DFT results

At the EAM (force field) level, the W-Ni compound WNi₇ (space group I4/mmm) shows a lowest zone-center optical phonon frequency (negative if imaginary) of 132.9 cm-1.
According to PET-OMAD-S (machine-learned potential), Ag₃BrI₂ (space group Imm2) has a volume of 32.1 Å^3/atom.
According to DFT-PBEsol, GaNaAsH (space group P6₃mc) has a Voigt–Reuss–Hill shear modulus of 24.72 GPa, a Hill Young's modulus EH of 60.49 GPa, a c11 of 100.2 GPa, a c12 of 30.35 GPa and a c13 of 16.87 GPa.
According to PET-MAD-S 1.6+D3(BJ) (machine-learned potential), RbPbP (space group P63mc) has a B0 of 27 GPa.
At the DFT-PBEsol level, the Ni-Au-Ag-Bi compound Ni₃Au₂AgBi₂ (space group Amm2) shows a volume of 17.1 Å^3/atom.
At the DFT (LDA) level, C₄I₄S₃ (space group P1̄) shows a calculated energy band gap of 0.71 eV.
According to MS-PBEl, BaCaMnO₄ (barium calcium manganese oxide) (space group I4mm) (remark: doubtful) has an average electron effective mass of 0.41 mₑ.
According to optPBE-vdW, HfPt2Se6 (space group C2/m) has a volume of 24.2 Å^3/atom.
According to DFT-r2SCAN, Ni2CuSn4 (space group R-3m) (on the lattice of Ni2AuSn4) has an average nearest-neighbor distance of 2.627 angstrom and a mean distance d_avg of the 8 nearest atoms from the Cu site of 2.743 angstrom.
According to SevenNet-l3i5 (machine-learned potential), the Sc-Rh-Co compound Sc₄RhCo₃ (space group P4/mmm) has a Voigt–Reuss–Hill shear modulus of 26.95 GPa, a Hill Young's modulus EH of 75.86 GPa, a c11 of 188.4 GPa, a c12 of 109.0 GPa, a c13 of 111.4 GPa and a c33 of 187.8 GPa.
According to MACE-MPA-0 (machine-learned potential), Ga4Al3As3Sb4 (space group R3m) has a c44 of 23.43 GPa, a ν (Hill average) of 0.286, a Vickers hardness predicted by an empirical model of 4.045 GPa, a longitudinal wave speed cL in a polycrystal of 4.363 km s⁻¹, a transverse sound velocity vt of the polycrystalline aggregate of 2.390 km s⁻¹ and a Debye temperature (elastic) of 264.1 K.
At the DFT-r2SCAN level, ordered Zr₀.₂₅Ti₀.₇₅O₂ (space group Pm) shows a volume of 12.1 Å^3/atom.
According to DFT (LDA), Ti4IrRh3As4 (space group P-43m) (on the lattice of Hf4IrRh3As4) has a hole eff. mass (directional harmonic avg.) of 0.500 mₑ.
At the WC level, the Mo-Ag-Cu-Al compound Mo₂Ag₂CuAl₃ (space group P4mm) shows a density of states N(E) averaged over approximately EF ± 0.2 eV of 0.522 states/eV per atom.
According to DFT (LDA), the Ni-Au-In compound Ni₂AuIn (space group F4̄3m) has a formation energy per atom of 0.00 eV atom⁻¹.
According to DFT-r2SCAN, RbAgC2 (space group P42/mmc) has an average electron effective mass of 0.41 mₑ.